Within LAK on r2SCAN geometries, an O atom (bonded to 1 In, 1 Ga and 1 Zn; 3.20 Å from the defect) at interstitial H (charge -1; as H on metal; nearest metals Zn at 1.7 Å, In at 2.1 Å, Zn at 2.9 Å, In at 2.9 Å and Ga at 3.3 Å) in low-density amorphous structure of InGaZnO4 at 4.75 grams per cubic centimetre (remark: such values missed their lab check; a learned potential made the glass; usually not the lowest form at this charge) is found to have a quadrupole coupling C_Q of ¹⁷O of 4.41 MHz.